DFT results

[RPBE//rev-vdW-DF2] reaction MoCp2Cl2(g) + 5/4 HCOOH(g) → Mo(s) + 7/4 CpH(g) + 5/2 CO(g) + 2 HCl(g) (remark: this method missed its lab check, putting depositions too far uphill): electronic reaction energy ΔE_r = 2.94 eV, ΔG at 200 °C with each gas at 1 bar = -0.52 eV, ΔG at 300 °C with each gas at 1 bar = -1.15 eV, ΔG at 400 °C with each gas at 1 bar = -1.77 eV
[rev-vdW-DF2] reaction TaH3Cp2(g) + 4 SiH3Cl(g) → TaSi2(s) + 2 CpH(g) + 2 SiH2Cl2(g) + 9/2 H2(g) (remark: this method missed its lab check, putting depositions too far uphill): electronic reaction energy ΔE_r = -0.83 eV, ΔG at 200 °C with each gas at 1 bar = -2.89 eV, ΔG at 300 °C with each gas at 1 bar = -3.30 eV, ΔG at 400 °C with each gas at 1 bar = -3.72 eV
[rev-vdW-DF2] overall reaction W(CO)6 (g) + 6CH3OH (g) → W (s) + 12HCHO (g) (remark: this method missed its lab check, putting depositions too far uphill): electronic reaction energy ΔE_r = 9.46 eV, ΔG at 200 °C with each gas at 1 bar = 5.14 eV, ΔG at 300 °C with each gas at 1 bar = 4.44 eV, ΔG at 400 °C with each gas at 1 bar = 3.74 eV
[r²SCAN+rVV10//rev-vdW-DF2] reaction Ir(EtCp)(cod)(g) + 30 HCOOH(g) → Ir(s) + 45 CO(g) + 51/2 H2(g) + 15 H2O(g), cod: 1,5-cyclooctadiene (remark: this method missed its lab check, putting depositions too far uphill): electronic reaction energy ΔE_r = 53.29 eV, ΔG at 200 °C with each gas at 1 bar = 8.40 eV, ΔG at 300 °C with each gas at 1 bar = 0.66 eV, ΔG at 400 °C with each gas at 1 bar = -7.09 eV
[optB88-vdW//rev-vdW-DF2] reaction of gaseous MoI4 with 2 Si2H6(g) to give solid MoSi2, 2 SiI2(g) and 6 H2(g) (remark: this method missed its lab check, putting depositions too far uphill): electronic reaction energy ΔE_r = -0.61 eV, ΔG at 200 °C with each gas at 1 bar = -3.49 eV, ΔG at 300 °C with each gas at 1 bar = -4.03 eV, ΔG at 400 °C with each gas at 1 bar = -4.57 eV
[rev-vdW-DF2] the reaction W((CH3)3CN)2(N(CH3)2)2(g) + 3 SiH2I2(g) → WSi2(s) + 2 CH3C(CH2)CH3(g) + 2 CH3NCH2(g) + SiI2(g) + 2 NH3(g) + 4 HI(g) (remark: this method missed its lab check, putting depositions too far uphill): electronic reaction energy ΔE_r = 5.26 eV, ΔG at 200 °C with each gas at 1 bar = 0.01 eV, ΔG at 300 °C with each gas at 1 bar = -0.99 eV, ΔG at 400 °C with each gas at 1 bar = -2.00 eV
[RPBE//rev-vdW-DF2] reaction Pt(CH2CHCH2)2(g) → Pt(s) + 7/2 C(s) + 5/2 CH4(g) (remark: this method missed its lab check, putting depositions too far uphill): electronic reaction energy ΔE_r = -3.30 eV, ΔG at 200 °C with each gas at 1 bar = -4.12 eV, ΔG at 300 °C with each gas at 1 bar = -4.28 eV, ΔG at 400 °C with each gas at 1 bar = -4.43 eV
[rev-vdW-DF2] reaction Cu(P(CH3)3)(acac)(g) + [AlI3]2(g) + 2 H2(g) → CuAl(s) + Al(acac)I2(g) + P(CH3)3(g) + 4 HI(g), acac: acetylacetonate (remark: this method missed its lab check, putting depositions too far uphill): electronic reaction energy ΔE_r = 1.75 eV, ΔG at 200 °C with each gas at 1 bar = 0.26 eV, ΔG at 300 °C with each gas at 1 bar = -0.01 eV, ΔG at 400 °C with each gas at 1 bar = -0.27 eV
[optB88-vdW//rev-vdW-DF2] reaction Ti(N(CH3)2)3Cp(g) + SiCl4(g) + 8 H2(g) → TiSi(s) + 3 HCN(g) + 8 CH4(g) + 4 HCl(g) (remark: this method missed its lab check, putting depositions too far uphill): electronic reaction energy ΔE_r = 1.91 eV, ΔG at 200 °C with each gas at 1 bar = -1.84 eV, ΔG at 300 °C with each gas at 1 bar = -2.70 eV, ΔG at 400 °C with each gas at 1 bar = -3.52 eV
[rev-vdW-DF2] reaction Ni(iPr-amd)2(g) + 3 Al(N(CH3)2)3(g) → NiAl3(s) + HiPr-amd(g) + CH3CHCH2(g) + 9 CH3NCH2(g) + CH3CCH(g) + CH3CN(g) + 9/2 H2(g) + NH3(g), HiPr-amd: N,N'-diisopropylacetamidine, iPr-amd: N,N'-diisopropylacetamidinate (remark: this method missed its lab check, putting depositions too far uphill): electronic reaction energy ΔE_r = 14.15 eV, ΔG at 200 °C with each gas at 1 bar = 1.32 eV, ΔG at 300 °C with each gas at 1 bar = -0.95 eV, ΔG at 400 °C with each gas at 1 bar = -3.22 eV
[optB88-vdW//rev-vdW-DF2] the reaction Ni(tmeda)Cl2(g) + 1/2 CH3OH(g) → Ni(s) + tmeda(g) + 1/2 CO(g) + 2 HCl(g), tmeda: tetramethylethylenediamine (remark: this method missed its lab check, putting depositions too far uphill): electronic reaction energy ΔE_r = 1.58 eV, ΔG at 200 °C with each gas at 1 bar = -0.23 eV, ΔG at 300 °C with each gas at 1 bar = -0.54 eV, ΔG at 400 °C with each gas at 1 bar = -0.85 eV
[RPBE//rev-vdW-DF2] reaction Pt(CH3)2(cod)(g) + 45/4 O2(g) → Pt(s) + 10 CO2(g) + 13/2 H2(g) + 5/2 H2O(g), cod: 1,5-cyclooctadiene (remark: this method missed its lab check, putting depositions too far uphill): electronic reaction energy ΔE_r = -44.18 eV, ΔG at 200 °C with each gas at 1 bar = -48.91 eV, ΔG at 300 °C with each gas at 1 bar = -49.71 eV, ΔG at 400 °C with each gas at 1 bar = -50.53 eV
[r²SCAN+rVV10//rev-vdW-DF2] reaction 4 Ti(CH3)Cl3(g) + 3/2 (CH3)2NNH2(g) → TiN(s) + 3 TiCl4(g) + 1/2 HN(CH3)2(g) + CH3NCH2(g) + 2 CH3(g) + 2 CH4(g) + 1/2 NH3(g) (remark: this method missed its lab check, putting depositions too far uphill): electronic reaction energy ΔE_r = -1.98 eV, ΔG at 200 °C with each gas at 1 bar = -4.15 eV, ΔG at 300 °C with each gas at 1 bar = -4.54 eV, ΔG at 400 °C with each gas at 1 bar = -4.93 eV
[optB88-vdW//rev-vdW-DF2] reaction Co(iPr-amd)2(g) + 2 SiH4(g) → CoSi2(s) + 2 CH3CH(CH3)NCCH2(g) + 2 CH3CN(g) + C2H4(g) + 7 H2(g), iPr-amd: N,N'-diisopropylacetamidinate (remark: this method missed its lab check, putting depositions too far uphill): electronic reaction energy ΔE_r = 4.72 eV, ΔG at 200 °C with each gas at 1 bar = -2.67 eV, ΔG at 300 °C with each gas at 1 bar = -3.97 eV, ΔG at 400 °C with each gas at 1 bar = -5.27 eV
[optB88-vdW//rev-vdW-DF2] reaction Rh(Me-amd)(CO)2(g) + O2(g) → Rh(s) + CH3NC(CH3)NCH2(g) + 2 CO2(g) + 1/2 H2(g), Me-amd: N,N'-dimethylacetamidinate (remark: this method missed its lab check, putting depositions too far uphill): electronic reaction energy ΔE_r = -3.85 eV, ΔG at 200 °C with each gas at 1 bar = -4.74 eV, ΔG at 300 °C with each gas at 1 bar = -4.90 eV, ΔG at 400 °C with each gas at 1 bar = -5.07 eV
[optB88-vdW//rev-vdW-DF2] reaction ZrCpCl3(g) + 5 AlH3(N(CH3)3)(g) → ZrAl3(s) + AlCp(g) + AlCl3(g) + 5 N(CH3)3(g) + 15/2 H2(g) (remark: this method missed its lab check, putting depositions too far uphill): electronic reaction energy ΔE_r = 2.32 eV, ΔG at 200 °C with each gas at 1 bar = -2.89 eV, ΔG at 300 °C with each gas at 1 bar = -3.89 eV, ΔG at 400 °C with each gas at 1 bar = -4.90 eV
[rev-vdW-DF2] reaction 1/2 [RuF5]2(g) + 7/4 Si2H6(g) → RuSi(s) + 5/2 SiH2F2(g) + 11/4 H2(g) (remark: this method missed its lab check, putting depositions too far uphill): electronic reaction energy ΔE_r = -11.24 eV, ΔG at 200 °C with each gas at 1 bar = -12.98 eV, ΔG at 300 °C with each gas at 1 bar = -13.32 eV, ΔG at 400 °C with each gas at 1 bar = -13.66 eV
[RPBE//rev-vdW-DF2] the reaction 4 HfCpCl3(g) + 4 SiH2I2(g) → HfSi2(s) + 3 HfCl4(g) + 2 SiI4(g) + 10 C2H2(g) + 4 H2(g) (remark: this method missed its lab check, putting depositions too far uphill): electronic reaction energy ΔE_r = 22.37 eV, ΔG at 200 °C with each gas at 1 bar = 13.54 eV, ΔG at 300 °C with each gas at 1 bar = 11.94 eV, ΔG at 400 °C with each gas at 1 bar = 10.31 eV